{"compound": "Pd5Au6", "space_group": "C2/m", "system": "Cu substituting for Pd (next to 6 Au and 6 Pd), 1 in 15", "method": "optPBE-vdW", "near-Fermi-level density of states (DOS, window half-width ≈ 0.4 eV) [states/eV per atom]": 0.729}
{"compound": "Al5Ga3P4As4", "space_group": "No. 8", "method": "PET-OMAD-S (machine-learned potential)", "formation energy from the elements [eV per atom]": -0.23}
{"compound": "Mn2TiSe4(010) slab", "space_group": "No. 8", "system": "thickness t = 8.7 Å", "method": "hybrid DFT (HSE06)", "workfunction [eV]": 5.41}
{"compound": "Pb2Sn4Se5Te", "space_group": "No. 156", "system": "In substituting for Sn (site 2 of 4), substituted fraction x = 1/12", "method": "r2SCAN+rVV10", "remark": "doubtful: the moment doesn't fit the electron count, so bands are partly filled on this k-mesh", "M_tot per cell [μ_B]": 0.755, "maximum spin magnetic moment on a single atom [μ_B]": 0.163}
{"compound": "LaFeCN", "space_group": "No. 129", "system": "Mn substituting for Fe, substituted fraction x = 1/8", "method": "PBEsol+DMFT", "largest paramagnetic-state d-shell local moment at long times [μ_B]": 1.266, "largest unscreened (instantaneous) d-shell local moment [μ_B]": 2.326}
{"compound": "Fe2Co", "space_group": "P-6m2", "method": "DFT (r2SCAN)", "a [Å]": 2.430, "unit cell dimension c [Å]": 11.60}
{"compound": "Hf2Ge", "space_group": "No. 140", "method": "r2SCAN+SOC", "near-Fermi-level density of states (DOS, window half-width ≈ 0.4 eV) [states/eV per atom]": 0.390}
{"compound": "Rh2In5(001) slab", "space_group": "No. 12", "system": "thickness t = 14.3 Å", "method": "PET-OMat-S (machine-learned potential)", "surface formation energy [J m⁻²]": 0.76}
{"compound": "Mg2Y3Ag", "space_group": "No. 123", "system": "neutral Ag vacancy defect, 24-site supercell", "method": "DFT (r2SCAN)", "near-Fermi-level density of states (DOS, window half-width ≈ 0.4 eV) [states/eV per atom]": 0.931}
{"compound": "MgY2Au", "space_group": "P4/mmm", "method": "HISS+SOC", "calculated band gap Eg [eV]": 0.00}
{"compound": "In4Al2B2Sb5As3", "space_group": "No. 44", "method": "r2SCAN+rVV10", "remark": "doubtful: it includes the strain energy of another functional's geometry", "formation energy from the elements [eV per atom]": 0.07}
{"compound": "Hf3ZrS7Te", "space_group": "Pm", "method": "MGGAC", "remark": "doubtful: the average over energy may be far from the value at the Fermi level itself, and can even change the other way", "near-Fermi-level density of states (DOS, window half-width ≈ 0.4 eV) [states/eV per atom]": 0.089}
{"compound": "Pb5STeSe3", "space_group": "No. 44", "method": "DFT (PBEsol)", "average volume per atom [Å^3/atom]": 28.9}
{"compound": "CdZn2HgTe4", "space_group": "No. 82", "method": "hybrid DFT (HSE06)", "calculated band gap Eg [eV]": 1.33}
{"compound": "Mg7Ga4", "space_group": "No. 187", "system": "Si substituting for Ga (11-fold site), substituted fraction x = 1/12", "method": "hybrid DFT (HSE06)", "near-Fermi-level density of states (DOS, window half-width ≈ 0.4 eV) [states/eV per atom]": 0.258}
{"compound": "ScZr2Zn3", "space_group": "No. 123", "system": "neutral Zn vacancy defect (next to 4 Sc and 4 Zr), 24-atom supercell, referenced to the pure elements", "method": "DFT (r2SCAN)", "energy of formation [eV]": 1.93}
{"compound": "Y4SiSeS2", "space_group": "No. 10", "system": "neutral S vacancy defect (site 1 of 2), 32-site supercell", "method": "DFT (r2SCAN)", "near-Fermi-level density of states (DOS, window half-width ≈ 0.4 eV) [states/eV per atom]": 0.342}
{"compound": "Cs6AgAuO2", "space_group": "P-6m2", "method": "DFT (r2SCAN)", "D_calc [g cm⁻³]": 4.801, "⟨dNN⟩ [Å]": 3.052, "a [Å]": 7.964, "unit cell dimension c [Å]": 7.143, "average distance between Au and its 12 nearest neighbours [Å]": 4.147, "average distance between Ag and its 12 nearest neighbours [Å]": 4.149}
{"compound": "PtPdNi2", "space_group": "R-3m", "system": "(11-20) surface, 4.0 Å film", "method": "DFT (PBEsol)", "net spin moment [μB/atom]": 0.60}
{"compound": "In2GaP3", "space_group": "P21", "system": "Zn substituting for Ga, 1 in 4", "method": "hybrid DFT (HSE06)", "remark": "doubtful: it includes the strain energy of another functional's geometry", "substitution energy [eV]": 1.27}
{"compound": "YCuPb(10-10) slab", "space_group": "No. 186", "system": "thickness t = 7.9 Å", "method": "DFT (r2SCAN)", "surface formation energy [J m⁻²]": 1.39}
{"compound": "Ag5Cu4", "space_group": "No. 139", "method": "EAM (force field)", "bulk modulus B0 [GPa]": 114}
{"compound": "TaPd6Al", "space_group": "No. 123", "method": "SOGGA11", "near-Fermi-level density of states (DOS, window half-width ≈ 0.4 eV) [states/eV per atom]": 0.214}
{"compound": "Mg2CrCo3S8", "space_group": "No. 166", "system": "neutral Mg vacancy defect, 28-site supercell", "method": "hybrid DFT (HSE06)", "remark": "not the ground state; doubtful: the moment doesn't fit the electron count, so bands are partly filled on this k-mesh", "calculated largest spacing between adjacent energy levels near the Fermi level [eV]": 1.238, "calculated energy of the lowest unoccupied state relative to the highest occupied state [eV]": 0.000, "M_tot per cell [μ_B]": 4.5, "maximum spin magnetic moment on a single atom [μ_B]": 3.010}